Calculated properties

We ran ωB97M-V without VV10//ωB97X-D3(BJ) on gaseous SiF3(SH) (name: trifluoro(sulfanyl)silane) (remark: not checked against measurements) and found that its mean electronic polarisability at zero frequency is 6.43 Å3. When gaseous Ir(dmae)2 (name: bis(2-dimethylaminoethoxo)iridium) is calculated with ωB97M-V//ωB97X-D3(BJ) (remark: not checked against measurements; spin-contaminated), the vertical ionisation energy (VIE) is 6.07 eV. When a free-standing 2H-MoSe₂ monolayer containing Mo_Se next to V_Se in the opposite Se sublayer is calculated with rev-vdW-DF2 (remark: its spin or shape changed in this method; such values missed their lab check), the (2-/1-) defect level above the top of the valence band is 2.08 eV, the (2-/1-) defect level below the bottom of the conduction band is -0.59 eV and the vacuum-referenced (-1/-2) charge transition level is -3.45 eV. When a surface O atom (bonded to 2 In, and to Si of the adsorbate; level with the adsorbate-free surface's top heavy atom) beside the adsorbed product of the step O-H* + SiMe3(NMe2) → O-SiMe3* + HNMe2 on (111) facet of In₂O₃ in the bixbyite structure, hydroxylated to 3.4 bridging OH per nm² (coverage 0.56 per nm²) is calculated with r2SCAN on r2SCAN+rVV10 geometries (remark: the product may have lower forms), the Q_Bader of O (ground state) is -1.50 e and the final-state Bader charge of O, including the core-hole charge is -0.89 e. We ran LDA + Kubo-Greenwood on PBEsol geometries on randomly placed C atoms on N sites in TiN [Fm-3m] (2.9 per 100 lattice sites, or 6% of the N sites, atoms at rest, averaged over directions) (remark: not checked against measurements; the extrapolation to zero broadening is over 20% unsure) and found that its ρ_res is 2.4 μΩ·cm and its concentration-normalised residual resistivity of the defects is 0.83 μΩ cm per % of sites. We ran r2SCAN meta-GGA on Ru on Rh's site at the coherent twin boundary on (111) in Rh [Fm-3m] (remark: not checked against measurements) and found that its E_seg at the site nearest the fault plane, negative for binding is -0.035 eV. When gaseous [Y(NH2)3]2 is calculated with PBE0-D3(BJ), the shortest center-to-ligand Y-N distance is 2.169 angstrom, the longest Y-N bond length, centre to ligand is 2.413 angstrom, the partial charge on the central Y from IAO population analysis is 1.33 e, the net atomic charge of the central yttrium atom by Bader partitioning is 2.16 e and the through-space distance between the two central atoms is 2.914 angstrom. We ran transition-state theory on ωB97M-V//r2SCAN+rVV10 with a CCSD(T) cluster correction on the reaction N-SiH2(NHtBu)* + NH3 → N-SiH2(NH2)* + tBuNH2 (co-reactant's ligand exchange; following N-H* + SiH2(NHtBu)2 → N-SiH2(NHtBu)* + tBuNH2; the grafted Si is bonded to one NH of the surface) on beta-Si₃N₄ (0001) surface, 6.0 NH₂/nm² + 6.0 NH/nm² (1.50 nm² cell) (remark: r2SCAN+rVV10 missed its lab check on barriers) and found that its log10 of the gas-surface reaction rate in s⁻¹ per free site at a reactant gas pressure of 1 Torr and 100 °C is -14.7, its log10 of the gas-surface reaction rate in s⁻¹ per free site at a reactant gas pressure of 1 Torr and 200 °C is -11.2, its log10 of the gas-surface reaction rate in s⁻¹ per free site at a reactant gas pressure of 1 Torr and 300 °C is -9.0, its log10 of the gas-surface reaction rate in s⁻¹ per free site at a reactant gas pressure of 1 Torr and 400 °C is -7.4, its log10 of the rate constant in s⁻¹ from the adsorbed state at 100 °C is -8.9 and its log10 of the rate constant in s⁻¹ from the adsorbed state at 200 °C is -4.6. When crystalline V(C₅H₅)₂ (molecular crystal, space group P21/c, 2 formula units per primitive cell) is calculated with r2SCAN-D4//rev-vdW-DF2 (remark: the same calculation in rev-vdW-DF2 missed its lab check on differences between like compounds), the sublimation energy at 0 K without ZPE is 76.0 kJ mol⁻¹, the enthalpy of sublimation at 298 K is 70.2 kJ mol⁻¹ and the van der Waals (D4) contribution to the static-lattice sublimation energy is 45.4 kJ mol⁻¹. When a free-standing 1.07 nm thick (001) film of titanium silicide TiSi₂ [Fddd, No. 70] (with a the shortest axis and c the longest, 5 atomic layers, with 5.1 F atoms/nm² adsorbed in an ordered layer on the top face) is calculated with PBEsol on rescaled r2SCAN geometries (remark: this method missed its lab check on elements' work functions), the average work function of the top and bottom surfaces is 4.71 eV. When the reaction Al(Me2amd)* + 2 F* → Al vacancy + AlF2(Me2amd)(g) (Me2amd = N,N'-dimethylacetamidinate) at a top Al atom (originally bonded to 4 F and 2 O) on AlOF in the amorphous phase (in a rebuilt form of the surface, 1.39 nm² cell) is calculated with r2SCAN+rVV10 (remark: not checked against measurements; one site of one small amorphous model), the desorption energy (E_des) of the etch product is 5.56 eV. When Al on Si's site next to interstitial F in 4H-SiC [P63mc] (4H polytype, charge 0, Cs symmetry, atom: the defect's Al, with 1 F, 4 C and 3 Si as neighbours) is calculated with r2SCAN meta-GGA, the largest wavenumber from the one-atom partial Hessian (rest of the lattice frozen) is 503 cm-1, the Einstein wavenumber along the intermediate principal axis (all other atoms fixed) is 495 cm-1 and the single-atom vibrational frequency in the softest direction with all other atoms frozen is 440 cm-1. When the gas-phase reaction Ta((CH3)3CN)(N(CH3)2)3 → Ta((CH3)3CN)(N(CH3)2)2 + N(CH3)2 is calculated with a collision-limit estimate on r2SCAN-D4//PBE0-D3(BJ) with Lindemann falloff (remark: not checked against measurements), the decadic logarithm of the maximum rate coefficient in s⁻¹ at 300 °C in 100 Pa of N₂ is -11.6. We ran RPBE//r2SCAN+rVV10 on the reaction Ge2H6(g) → GeH3* + GeH3* (dissociative adsorption; the two halves go to facing atoms of two dimer rows) at whichever two nearby dimer atoms give the lowest path (bare Si and bare Si) on biaxially strained (−3.0%) clean Si(001)-(2×1) (2.22 nm² cell) (remark: r2SCAN+rVV10 missed its lab check on barriers; a state with two lone dangling bonds may have a lower, spin-polarized form) and found that its activation energy with respect to the adsorbed reactant is 0.85 eV, its ΔE‡ measured from the infinitely separated reactants is 0.89 eV, its Ea,rev is 1.86 eV and its Ea,overall (largest energy increase from any state to a later one) is 0.89 eV. When a Ga atom (bonded to 4 O; 2.60 Å from the defect) at interstitial H (charge +1; as a hydroxyl; nearest metals Ga at 2.4 Å, Ga at 2.6 Å, In at 2.7 Å, In at 2.8 Å and In at 2.8 Å) in non-crystalline InGaZnO₄ is calculated with r2SCAN meta-GGA (remark: not checked against measurements; a learned potential made the glass; without the cell's charged background, about 0.2 eV higher per unit of positive charge; with the core hole its sign may differ), the ΔEB(Ga 1s, initial state) with respect to the pristine-film Ga average is 0.20 eV and the initial-state chemical shift of the Ga 1s XPS binding energy from the same atom's defect-free value is 0.18 eV. We ran r2SCAN meta-GGA on polar o-HfO₂ with 6.25% of the cations replaced by Ce ((111) film at -1% biaxial strain, one quasi-random Hf30Ce2O64 cell) (remark: not checked against measurements) and found that its direction-averaged clamped-strain static permittivity is 22.2, its out-of-plane static relative permittivity of the film, strain-clamped is 23.1, its ⟨ε∞⟩ is 4.86, its static dielectric constant along the long a axis at fixed strain is 19.7, its static dielectric tensor component ε22 at constant strain is 24.0 and its static relative permittivity εr along the polar c-axis at constant strain is 23.0. We ran RPBE on r2SCAN+rVV10 geometries on a single Rh adatom on free-standing pristine graphene under 6% biaxial tensile strain (remark: not checked against measurements) and found that its ΔE‡ for passage through the sheet, relative to the landing site is 4.47 eV. We ran LAK + Boltzmann transport with a constant mean free path on B₂GeMg₂Rh₅ [P4/mbm, No. 127] (r2SCAN structure) (remark: the same calculation in r2SCAN missed its lab check) and found that its ordinary Hall effect (OHE) coefficient in a weak a-axis magnetic field at 295 K (negative for electrons) is 11.2 ×10⁻¹⁰ m³/C, its low-field ordinary Hall coeff. (295 K, B ∥ c, n-type negative) is 9.49 ×10⁻¹⁰ m³/C and its ordinary Hall coefficient R0 in the weak-field limit at 295 K, averaged over directions (negative for electron-like carriers) is 10.6 ×10⁻¹⁰ m³/C. We ran rev-vdW-DF2 on an ordered monolayer of the phosphonic acid C6H6F9O3P (R-PO(OH)2 → RPO3H* + H*, R = 1H,1H,2H,2H-perfluorohexyl, H* on a surface anion) on α-Al₂O₃ (surface orientation (0001), no adsorbates) (remark: this kind of calculation missed its lab check; at one density or more, protons moved, so the layer isn't quite the equation's product; at one density or more, includes a rearrangement of the surface) and found that its coverage Γ of lowest E per molecule (tested at 2.04, 2.56 and 3.41) is 2.56 molecules/nm². We ran transition-state theory on HSE06-D3(BJ) on r2SCAN+rVV10 geometries on a single HCl molecule on freestanding graphene with a pore formed by removing one six-carbon ring and substituting O for the 6 edge atoms (remark: not checked against measurements; rough, by a factor of ten or more; no tunnelling) and found that its log10 of the through-sheet barrier-crossing rate (s⁻¹ per pore, from the gas phase at 1 bar, 25 °C) is -4.4 and its log10 of the through-sheet barrier-crossing rate (s⁻¹ per pore, from the gas phase at 1 bar, 400 °C) is 0.8. When a free-standing α-PbO₂-type (Pbcn) SnO₂(110) slab with 4 cation layers (indexed on a 4.7 × 5.7 × 5.2 Å cell, bare) is calculated with r2SCAN+rVV10 (remark: not checked against measurements), the ECN of cation layer 1 from each surface, averaged over the two sides is 5.4 and the ECN of cation layer 2 from each surface, averaged over the two sides is 6.0. We ran rev-vdW-DF2 on O₂ on Si-terminated Mo₃Si(110) (remark: this method missed its lab check on binding energies) and found that its harmonic Gibbs free energy of adsorption at 10 Pa and 200 °C is -1.30 eV, its harmonic Gibbs free energy of adsorption at 10 Pa and 300 °C is -1.06 eV and its harmonic Gibbs free energy of adsorption at 10 Pa and 400 °C is -0.81 eV. We ran HSE06 hybrid DFT on Zr-site Cd in t-O₂Zr (remark: the host's gap may be too narrow) and found that its (2-/0) defect level above the top of the valence band is 1.52 eV and its (2-/0) defect level below the bottom of the conduction band is 4.22 eV. When an ordered monolayer of the thiol C10H5F17S (R-SH → RS* + ½ H2, R = 1H,1H,2H,2H-perfluorodecyl) on unmodified tungsten (110) (2.36 molecules per nm², 1 per cell) is calculated with rev-vdW-DF2 (remark: this kind of calculation missed its lab check), the ML thickness (top atom of uncoated substrate to top atom of film, leaving out H) is 11.0 angstrom. When MoBr₂(CO)₃ → MoBr₂(CO)₂ + CO (gas phase) is calculated with ωB97M-V//ωB97X-D3(BJ) (remark: not checked against measurements; a ground state's spin is unsure), the ΔE_diss(0 K) is 0.82 eV. When gaseous GaMe2(NHMe) (name: dimethyl(methylamido)gallium) is calculated with B2GP-PLYP-D3(BJ)//ωB97X-D3(BJ) (remark: not checked against measurements), the AIE is 7.89 eV. When fcc Cu symmetric tilt Σ5 (210)/[001] GB with Cl solute (one solute atom per 0.86 nm²) is calculated with r2SCAN meta-GGA (remark: only its sign was checked against measurements), the change in ideal work of separation per segregant atom, Rice-Wang thermodynamic model, segregant at its most favourable site on either fracture surface (negative if embrittling) is -2.95 eV and the change in work of separation per unit area (solute at its most stable site on either fracture surface) is -0.55 J m-2. When an In atom (neighbours O at 2.01, 2.12, 2.17, 2.40 and 2.51 Å; nearest metal Zn at 3.13 Å; 2.28 Å from the defect) at an O vacancy (charge +2; the missing O was bonded to 1 In and 2 Zn; nearest metals In at 2.3 Å, Zn at 2.6 Å, Zn at 2.9 Å, Zn at 2.9 Å and Zn at 3.1 Å) in a-In–Ga–Zn–O with cation ratio In:Ga:Zn = 1:3:6 is calculated with r2SCAN meta-GGA (remark: not checked against measurements; a learned potential made the glass; without the cell's charged background, about 0.2 eV higher per unit of positive charge; with the core hole its sign may differ), the ΔEB(In 1s, initial state) with respect to the pristine-film In average is 0.90 eV and the initial-state chemical shift of the In 1s XPS binding energy from the same atom's defect-free value is 0.78 eV. When molecular O₂ at an interstitial site in a-In-Zn-O (In:Zn atomic ratio 1:5) (at a site beside a void where it rests at charge 0 as a triplet O2 molecule, with O bonded to no metal, and O bonded to Zn at 2.27 Å) is calculated with r2SCAN meta-GGA (remark: a learned potential made the glass; not checked against measurements, and a related check on crystals missed; one site in one model), the (2-/0) defect level below the bottom of the conduction band is 0.62 eV, the (1-/0) defect level below the bottom of the conduction band is 0.59 eV and the (2-/1-) defect level below the bottom of the conduction band is 0.65 eV. We ran scalar-relativistic LDA on the isolated neutral S–Te diatomic system (lowest electronic state found, head-on collision, by centre-of-mass energy) (remark: not checked against measurements) and found that its closest-approach distance at 1000 eV is 0.578 angstrom. We ran transition-state theory on ωB97M-V//r2SCAN+rVV10 on the reaction O-H* + Ge2H6 → O-GeH3* + GeH4 on methylated amorphous SiO₂ as a model for SiOCH, with 2.8 Si–CH₃ nm⁻² and 1.4 OH nm⁻² (1.45 nm² cell, gas at 10 Pa) (remark: r2SCAN+rVV10 missed its lab check on sticking probabilities; one patch of a glass that a learned potential made; the slab may have a lower form; with estimated vibrations) and found that its log10 of the first-order rate constant for reaction of the adsorbed species, in s⁻¹, at 250 °C is -8.8. When gaseous SiI(NMe2)3 (name: tris(dimethylamino)iodosilane) is calculated with B2GP-PLYP-D3(BJ)//ωB97X-D3(BJ) (remark: not checked against measurements), the vertical ionisation energy (VIE) is 8.18 eV and the AIE is 7.50 eV.